Computed values

r2SCAN with HSE06 band edges predicts that Pd2Si on Ga2AsP(110) (remark: this method failed a lab check: a barrier's change between two contacts on one III–V crystal; this method failed a lab check: a barrier's change between two nitrides or other such compounds on Si or Ge) has a Φ_Bn of 1.20 eV and a Φ_Bp of 0.61 eV.
r2SCAN+rVV10 with HSE06 band edges gives iridium(111) deposited on magnesium aluminate (001) a Φ_Bn of 4.04 eV.
r2SCAN+rVV10 with HSE06 band edges predicts that beryllium(0001) deposited on K-terminated potassium magnesium fluoride (001) has a Φ_Bn of 6.32 eV.
r2SCAN+rVV10 with HSE06 band edges gives a hexagonal molybdenum phosphide (10-11) contact on tetragonal barium titanate (100) (remark: this method failed a lab check: a barrier's change between two metals on one substrate) a Φ_Bn of 0.30 eV and a Φ_Bp of 2.98 eV.
r2SCAN with HSE06 band edges gives indium phosphide (110) with a La2Ni3 overlayer (remark: this method failed its lab check) a Φ_Bn of 0.36 eV and a Φ_Bp of 0.98 eV.
r2SCAN+rVV10 with HSE06 band edges predicts that Fm-3m Rh(100) on Fm-3m SrSe(100) (remark: this method failed a lab check: a barrier's change between two metals on one substrate) has a Φ_Bn of 0.87 eV and a Φ_Bp of 2.07 eV.
r2SCAN with HSE06 band edges predicts that Rh2P on 6H-SiC(000-1) (remark: this method failed its lab check) has a Φ_Bn of 0.74 eV and a Φ_Bp of 2.17 eV.
r2SCAN+rVV10 with HSE06 band edges gives a cubic rhodium silicide (100) contact on B1 magnesium oxide (100) (remark: this method failed a lab check: a barrier's change between two metals on one substrate) a Φ_Bn of 3.00 eV and a Φ_Bp of 3.69 eV.
r2SCAN+rVV10 with HSE06 band edges gives a face-centered cubic rhodium(100) contact on scheelite-type CaZnF4(001) (remark: this method failed a lab check: a barrier's change between two metals on one substrate) a Φ_Bn of 2.47 eV and a Φ_Bp of 5.35 eV.
r2SCAN with hybrid band edges predicts that an a-Y0.6Be0.4O1.3/4H-SiC stack (remark: a learned potential made the glass; this method failed a lab check: barrier for electrons) has a conduction band offset (Y0.6Be0.4O1.3 relative to 4H-SiC) of 0.895 eV.
r2SCAN with hybrid band edges predicts that an a-Ga2Hf2O7/Si3Ge stack (remark: a learned potential made the glass; this method failed its lab check) has a conduction band offset (Ga2Hf2O7 relative to Si3Ge) of 1.142 eV and a valence band offset (hole barrier) of 3.539 eV.
r2SCAN with HSE06 band edges predicts that silicon(001) with a hafnium disilicide overlayer, with Au segregation (remark: this method failed its lab check) has a Φ_Bn of 0.52 eV and a Φ_Bp of 0.60 eV.
r2SCAN+rVV10 with HSE06 band edges gives a body-centered cubic lithium(110) contact on trigonal silicon nitride (10-10) (remark: this method failed a lab check: a barrier's change between two metals on one substrate) a Φ_Bn of 2.87 eV and a Φ_Bp of 3.27 eV.
r2SCAN with HSE06 band edges predicts that diamond(110) with a trichromium silicide overlayer (remark: this method failed its lab check) has a Φ_Bn of 4.17 eV and a Φ_Bp of 1.13 eV.
r2SCAN with HSE06 band edges gives silicon(111) with an Y2In overlayer (remark: this method failed its lab check) a Φ_Bn of 0.29 eV and a Φ_Bp of 0.83 eV.
r2SCAN with HSE06 band edges gives germanium(001) with a TiGa3 overlayer (remark: this method failed its lab check) a Φ_Bn of 0.50 eV and a Φ_Bp of 0.16 eV.
r2SCAN+rVV10 with HSE06 band edges predicts that monolayer Sb2Te3 on Cu(100) (remark: this method failed a lab check: a barrier's change between two contacts, against spectra) has a Φ_Bn of -0.278 eV and a Φ_Bp of 1.012 eV.
r2SCAN+rVV10 with HSE06 band edges predicts that Co(0001) on Si3N4(10−10) (β-silicon nitride structure) has a Φ_Bn of 3.55 eV.
r2SCAN with HSE06 band edges gives Ag3Sn on InAlAs2(110) (remark: this method failed its lab check) a Φ_Bn of 0.71 eV and a Φ_Bp of 0.65 eV.
r2SCAN+rVV10 with HSE06 band edges gives an α-Al(111) contact on B1 cadmium oxide (100) (remark: this method failed a lab check: a barrier's change between two metals on one substrate) a Φ_Bn of -1.53 eV and a Φ_Bp of 2.41 eV.
r2SCAN with HSE06 band edges gives gallium antimonide (110) with a VCoSi overlayer (remark: this method failed its lab check) a Φ_Bn of 0.30 eV and a Φ_Bp of 0.24 eV.
r2SCAN with HSE06 band edges gives germanium(001) with an YGe overlayer a Φ_Bn of 0.51 eV and a Φ_Bp of 0.14 eV.
r2SCAN+rVV10 with HSE06 band edges predicts that a hexagonal samarium(0001) contact on orthorhombic RbO(011) (remark: this method failed a lab check: a barrier's change between two metals on one substrate; 4f levels left out) has a Φ_Bn of 2.63 eV and a Φ_Bp of 0.86 eV.
r2SCAN+rVV10 with HSE06 band edges gives a β-MoTe2(001) contact on tetragonal Cs2HgO2(110) (remark: this method failed a lab check: a barrier's change between two metals on one substrate) a Φ_Bn of 2.66 eV and a Φ_Bp of 0.75 eV.
r2SCAN+rVV10 with HSE06 band edges gives a B2 SmRh(110) contact on orthorhombic molybdenum trioxide (100) (remark: this method failed a lab check: a barrier's change between two metals on one substrate; 4f levels left out) a Φ_Bn of 0.19 eV and a Φ_Bp of 3.02 eV.
r2SCAN with HSE06 band edges gives silicon(001) with a ZrMo2 overlayer (remark: this method failed its lab check) a Φ_Bn of 0.31 eV and a Φ_Bp of 0.81 eV.
r2SCAN+rVV10 with HSE06 band edges predicts that P63/mmc Sr(0001) on P42/m La2Pd2O5(110) (remark: this method failed a lab check: a barrier's change between two metals on one substrate) has a Φ_Bn of 1.29 eV and a Φ_Bp of 1.57 eV.
r2SCAN+rVV10 with HSE06 band edges predicts that platinum(111) deposited on rutile-structured germanium dioxide (101) has a Φ_Bn of 1.02 eV.
r2SCAN with HSE06 band edges predicts that gallium arsenide (110) with a C49-TiSi2 overlayer (remark: this method failed a lab check: a barrier's change between two contacts on one III–V crystal; this method failed a lab check: a barrier's change between two nitrides or other such compounds on Si or Ge) has a Φ_Bn of 0.37 eV and a Φ_Bp of 0.85 eV.
r2SCAN with hybrid band edges predicts that an a-Ta0.7La0.3O2.2/4H-SiC stack (remark: a learned potential made the glass; this method failed a lab check: barrier for electrons) has a conduction band offset (Ta0.7La0.3O2.2 relative to 4H-SiC) of 0.494 eV.
r2SCAN+rVV10 with HSE06 band edges predicts that a tetragonal titanium hydride (101) contact on tetragonal Sr3Ti2O7(001) (remark: this method failed a lab check: a barrier's change between two metals on one substrate) has a Φ_Bn of 0.05 eV and a Φ_Bp of 3.40 eV.
r2SCAN with HSE06 band edges gives indium arsenide (110) with a niobium nitride overlayer (remark: this method failed a lab check: a barrier's change between two contacts on one III–V crystal; this method failed a lab check: a barrier's change between two nitrides or other such compounds on Si or Ge) a Φ_Bn of -0.24 eV and a Φ_Bp of 0.48 eV.